Simulation summary

Crystal & Space group & Case & Theory & Remark & Result & experimental value \\
\hline
LiScZr11O23 & P1 & (100) surface & DFT (r2SCAN) & may be polar & surface energy 1.3 J/m2 & - \\
ZnTe & - & - & a fit to the RPA's screening (on r2SCAN's bands) & - & inverse range of the screening 1.17 Å⁻¹ & - \\
trigonal MgZn2As2 & P-3m1, trigonal & - & r2SCAN+rVV10 & - & density 5.39 g/cm³; energy above competing phases -29 meV/atom; cohesive energy 2.69 eV/atom & - \\
6H-Ba3ZnRu2O9 & - & - & DFT (r2SCAN) & - & density 6.67 g/cm³; energy above competing phases -68 meV/atom; cohesive energy 5.18 eV/atom & - \\
tetragonal WRh & P4/mmm, tetragonal & - & DFT (r2SCAN) & - & mean energy of a set of vacancies 3.07 eV & - \\
trigonal Mn4ScN5 & P3m1, trigonal & - & DFT (r2SCAN) & - & largest atomic moment 3.22 μB; magnetisation 0.00 T; size of the spin polarisation at Fermi level 0.00 %; lead of parallel spins over the best other order -179 meV per magnetic atom & - \\
(1 1 1) orthorhombic RbK2VO4 surface & Pnma, orthorhombic & - & DFT (r2SCAN) & perhaps lowered by a distortion & surface energy 0.4 J/m2 & - \\
(1 0 0) tetragonal Na4RhH5 surface & I4/m, tetragonal & - & r2SCAN+rVV10 & perhaps lowered by a distortion & surface energy 0.2 J/m2 & - \\
(1 1 3) tetragonal Hf2Ru4SnGe surface & P4/mmm, tetragonal & - & DFT (r2SCAN) & - & work function 4.0 eV & - \\
(0001) hexagonal Zr2Sn surface & P63/mmc, hexagonal & - & DFT (r2SCAN) & - & surface energy 1.6 J/m2 & - \\
monoclinic RbY3Te8 & P21/c, monoclinic & - & r2SCAN+rVV10 & - & shear modulus 21 GPa; Young's modulus 52 GPa & - \\
orthorhombic VMoO5 & Pnma, orthorhombic & - & hybrid DFT (HSE06) & - & calculated least direct gap 1.70 eV & VMoO5 (P4/n): optical gap = 0.9 eV (direct allowed plot, lower of two edges, photoacoustic spectroscopy) \\